- Si, interstitial Fe atom (Fe_i), charge +1, spin 3/2, about C3v symmetry, nucleus: Si with 4 Si at 2.35 to 2.42 Å and 1 Fe at 2.43 Å, 2.43 Å from the atom with the most spin, mean of 3 alike: PBEsol on HSE06 geometries (remark: the isotropic part lacks core polarization) ²⁹Si isotropic hyperfine coupling constant 1.96 MHz, anisotropic part b of the silicon-29 hyperfine interaction (where A∥ = a + 2b) 1.71 MHz
- 3C-SiC (space group F-43m), vacancy of C next to a vacancy of Si, 3C polytype, charge -1, spin 1/2, about Cs symmetry, nucleus: Si with 4 C at 1.88 to 1.89 Å, 4.63 Å from the atom with the most spin, mean of 2 alike: r2SCAN on HSE06 geometries (remark: the isotropic part lacks core polarization) ²⁹Si isotropic hyperfine coupling constant -6.30 MHz, anisotropic part b of the silicon-29 hyperfine interaction (where A∥ = a + 2b) -1.18 MHz